crystal & symmetry & system & theory & remark & result \\
\hline
(101)-oriented alpha-cristobalite SiO$_2$ with 4.9 Q3 Si-OH surface sites per nm² & - & band of the Si-O stretch of OH bonded to Si (mixed with the motion of the slab's own bonds; the higher in wavenumber of 2 such; one mode per cell) at the reacting site before the step O-HfCl3* + H2O2 → O-HfCl2(OOH)* + HCl (earlier: HfCl4 binds at O-H and loses Cl as HCl), 1.6 nm² cell & HSE06-D3(BJ) & such values missed their lab check in r2SCAN+rVV10 & harmonic vibrational wavenumber ν̃ 992 1/cm \\
amorphous InGaZnO4 with 6.9 OH per nm² & - & band of the antisymmetric C-H stretch of CH3 bonded to Ga (2 modes per cell) at the reacting site after the step O-GaMe2* + H2O → O-GaMe(OH)* + CH4 (earlier: GaMe3 binds at O-H and loses Me as CH4), 1.2 nm² cell & rev-vdW-DF2 & such values missed their lab check in r2SCAN+rVV10; one small patch, and a learned potential made the glass; the product may have lower forms & intensity-weighted average harmonic wavenumber 3050 1/cm \\
hexagonal La$_2$O$_3$ & - & complex of Ge substituting for La and N substituting for O, charge +2, at a 4-fold site of O, C1 symmetry, further mode above the host's phonon bands: the only one calculated, largest on an O with 1 Ge, 3 La, 5 O and 1 N as neighbours & DFT (r2SCAN) & the defect has a further local mode, which wasn't calculated & ω$_{harm}$ 706 1/cm \\
bare Ru(0001) & - & band of the antisymmetric deformation of CH3 bonded to Al and Ru (2 modes per cell) at the reacting site after the step AlMe3 → AlMe2* + Me*, 1.0 nm² cell & rev-vdW-DF2 & such values missed their lab check in r2SCAN+rVV10; the product may have lower forms & intensity-weighted average harmonic wavenumber 1365 1/cm \\
2H-MoS$_2$ & - & complex of O substituting for S and Se substituting for S, 2H polytype, at the measured lattice, charge 0, C1 symmetry, local vibrational mode: the 2nd highest of 4 & RPBE & may lie within the host's longitudinal optical band & ω$_{harm}$ 478 1/cm \\
hydroxylated m-HfO$_2$(-111) with 2.3 terminal and 2.3 bridging OH groups per nm² & - & band of the bend of OH bonded to two Hf (the highest in wavenumber of 7 such; one mode per cell) at the reacting site before the step O-H* + O-Hf(OH)3* → (O)2Hf(OH)2* + H2O (earlier: HfCl4 binds at O-H and loses Cl as HCl, then H2O replaces the grafted group's Cl with OH, releasing HCl (three times)), 1.3 nm² cell & rev-vdW-DF2 & such values missed their lab check in r2SCAN+rVV10 & harmonic vibrational wavenumber ν̃ 1086 1/cm \\
zinc-blende GaP & F-43m & O on P's site next to O on P's site, charge +2, C2v symmetry, local vibrational mode: the 3rd highest of 6 found about its light atoms, shared by the defect's O and O & HSE06 at r2SCAN's lattice & may lie within the host's longitudinal optical band & harmonic vibrational frequency (64-site supercell, single k-point) 418 1/cm \\
β-Si3N4(0001) with 6.0 NH2 and 6.0 NH per nm² & - & band of the bend of NH bonded to two Si (mixed with the antisymmetric Si-N stretch of NH bonded to two Si; the 2nd highest in wavenumber of 3 such; one mode per cell) at the reacting site after the step N-H* + HfI4 → N-HfI3* + HI, 1.5 nm² cell & rev-vdW-DF2 & such values missed their lab check in r2SCAN+rVV10; the product may have lower forms & harmonic vibrational wavenumber ν̃ 1135 1/cm \\
(0001)-oriented α-Al$_2$O$_3$ with a hydroxylated surface (15.3 bridging OH sites/nm²) & - & band of the rock of CH3 bonded to Si (mixed with the antisymmetric Si-C stretch of CH3 bonded to Si; Al-O stretch of OH bonded to two Al; the 3rd highest in wavenumber of 3 such; 2 modes per cell) at the reacting site after the step O-H* + SiMe3(NMe2) → O-SiMe3* + HNMe2, 1.4 nm² cell & DFT (PBEsol) & such values missed their lab check in r2SCAN+rVV10; the product may have lower forms & intensity-weighted average harmonic wavenumber 638 1/cm \\
H-terminated Si(100)-(2×1) (one H per dimer atom) & - & band of the bend of CH bonded to two C and Hf (the 5th highest in wavenumber of 6 such; 6 modes per cell) at the reacting site after the step Si-H* + Hf(MeCp)2Me(OMe) → Si-Hf(MeCp)2(OMe)* + CH4, 1.2 nm² cell & r2SCAN+rVV10 & the product may have lower forms & intensity-weighted average harmonic wavenumber 832 1/cm; harmonic frequency with H replaced by D 653 1/cm \\
monoclinic Ga$_2$O$_3$ & - & complex of Si substituting for Ga and Zn substituting for Ga, charge +1, at a 4-fold site of Ga, C1 symmetry, local vibrational mode: the 2nd highest of 4, mainly a stretch of O-Si & DFT (r2SCAN) & its lab check passed, but had no case like this & ω$_{harm}$ 873 1/cm; harmonic wavenumber for ²⁸Si → ³⁰Si isotopic substitution at the Si atom of the defect 863 1/cm; harmonic LVM frequency with one ¹⁶O located 1.65 Å from the defect Si replaced by ¹⁸O 860 1/cm \\
gallium nitride (GaN) & - & complex of Fe substituting for Ga and Mg substituting for Ga, charge -1, Cs symmetry, local vibrational mode: the 2nd highest of 3, in a phonon gap & HSE06 at r2SCAN's lattice & its lab check passed, but had no case like this & ω$_{harm}$ 372 1/cm \\
p(2×2) buckled-dimer reconstruction of clean Ge(100) & - & band of the skeletal bend at N bonded to two C and Ge (mixed with the Ge-N stretch of N bonded to two C and Ge; skeletal bend at Ge bonded to three Ge and N; one mode per cell) at the reacting site after the step Hf(NMe2)4 → Hf(NMe2)3* + NMe2*, 1.3 nm² cell & rev-vdW-DF2 & the product may have lower forms & harmonic vibrational wavenumber ν̃ 333 1/cm \\